According to r2SCAN+rVV10, polar orthorhombic (Pca21) Hf0.25Zr0.75O2 with Ga on 6.25% of the cation sites and compensating vacancies on 1.56% of the O sites (stress-free, one quasi-random Zr23Hf7Ga2O63 cell) has a volume per cation site of 33.55 Å³ and a mean polar displacement of the anions from their fluorite sites of 0.240 Å. According to r2SCAN+rVV10, wurtzite GaN with 4.17% Mg and 2.08% Ta on the cation sublattice (stress-free, one quasi-random Ga45Mg2TaN48 cell, uniform polarization reversal through the layered hexagonal structure) has a volume per cation site (at the transition state) of 22.32 Å³, a c/a ratio (at the transition state) of 1.413 and a computed band gap (at the transition state) of 1.86 eV. At the r2SCAN+rVV10 level, wurtzite GaN with 4.17% Zn and 4.17% Ge on the cation sublattice (stress-free, one quasi-random Ga44Zn2Ge2N48 cell, uniform polarization reversal through the layered hexagonal structure) shows a volume per cation site (at the transition state) of 22.21 Å³, a c/a ratio (at the transition state) of 1.427 and a computed band gap (at the transition state) of 1.79 eV. According to r2SCAN+rVV10, zb-AlN:Sr,Zr with Sr on 8.33% and Zr on 8.33% of cation sites (stress-free, one quasi-random Al40Sr4Zr4N48 cell) has a volume per cation site of 22.85 Å³.